DFT results

[HSE06] magnesium hafnium zirconium nitride Mg₂HfZrN₄ (space group P2/m), biaxial ε∥ = -2%, (001) plane: calculated energy gap = 1.95 eV